Calculated properties

AuO (space group C2/m) / HSE06 / calculated smallest valence-to-conduction band separation at the same k-point: 1.35 eV / calculated band gap in the presence of spin-orbit coupling: 0.74 eV / calculated smallest same-k valence-to-conduction gap with SOC: 1.34 eV
Sr2ErMoO6 (space group P2_1/c) / r2SCAN+U / 5d-projected electron count per Er site in the occupied bands: 1.3 / barycentre of the filled part of the Er 5d band referenced to the valence band edge Ev: -4.08 eV / 4d-projected electron count per Mo site in the occupied bands: 3.5 / barycentre of the filled part of the Mo 4d band referenced to the valence band edge Ev: -4.99 eV / 2p-projected electron count per O site in the occupied bands: 5.0 / barycentre of the filled part of the O 2p band referenced to the valence band edge Ev: -3.52 eV
RuGe (space group Pm-3m) / r²SCAN / density of states at the Fermi level: 0.18 per eV per atom
Sr2Au3Zn4Al (space group P-4m2) / r²SCAN / V/N: 21 Å3/atom
KLiBeH4 (space group P2_1/m) / r²SCAN / Li NQCC (absolute value): 0.080 MHz / highest zero-field quadrupole resonance frequency of the Li nuclei: 0.041 MHz / Vzz(Be): 0.148 ×10²¹ V/m² / Be-site field-gradient asymmetry parameter: 0.98 / Be NQCC (absolute value): 0.189 MHz / highest zero-field quadrupole resonance frequency of the Be nuclei: 0.109 MHz
Hf9In2Ga (space group P4/mmm) / r²SCAN / 5d-projected electron count per Hf site in the occupied bands: 3.1 / DOS-weighted average of E − EF over occupied Hf 5d states: -1.66 eV / 5s-projected electron count per In site in the occupied bands: 1.0 / DOS-weighted average of E − EF over occupied In 5s states: -6.60 eV / 5p-projected electron count per In site in the occupied bands: 2.5 / DOS-weighted average of E − EF over occupied In 5p states: -2.78 eV
AgAl6 (space group P-1) / r²SCAN / L* (CIELAB colour): 93 / a*: -1 / b* (CIELAB color): -2 / chroma C*: 2
ZrZn2Sb (space group I-4m2) / r²SCAN / G: 64.5 GPa / Young's modulus: 159 GPa / transverse contraction ratio: 0.24 / volumetric mass density: 7.69 g/cc / inverse volume compressibility: 101 GPa / universal anisotropy: 0.64
NH4BAsO4F (space group Cc) / r2SCAN+rVV10 / single-crystal elastic constant C11: 71.8 GPa / single-crystal elastic constant C12: 41.1 GPa / single-crystal elastic constant C13: 21.7 GPa / single-crystal elastic constant C22: 107 GPa / single-crystal elastic constant C23: 19.7 GPa / single-crystal elastic constant C33: 53.5 GPa
ScMn6Si6 (space group P6/mmm) / r²SCAN / ΔEf: -0.4 eV per atom
InICl2 (space group P-1) / r2SCAN+rVV10 / ΔEf: -1.2 eV per atom
CaAuSn (space group Pnma) / r²SCAN / L* (CIELAB colour): 76 / a*: -2 / b* (CIELAB color): -4 / chroma C*: 5
BaLaSn3 (space group Cmcm) / r²SCAN / real part of the dielectric constant at a wavelength of 633 nm: 4.2 / imaginary permittivity ε″ at 633 nm: 15
Sr5Ca3Mn7TiO24 (space group Cm) / r2SCAN+U / magnetisation μ0M: 0.081 T
Tl3NdPm2Te6 (space group C2/m) / HSE06 (remark: 4f levels left out) / calculated smallest valence-to-conduction band separation at the same k-point: 1.80 eV / calculated band gap in the presence of spin-orbit coupling: 0.81 eV / calculated smallest same-k valence-to-conduction gap with SOC: 1.63 eV
Zr3Si (space group I4/mmm) / r²SCAN / density of states at the Fermi level: 0.83 per eV per atom